GeO<sub>2</sub> in I4<sub>1</sub>/amd by PBEsol => B<sub>0</sub> 182 GPa [expt.: GeO2 (amorphous): bulk modulus 24 GPa (adiabatic)]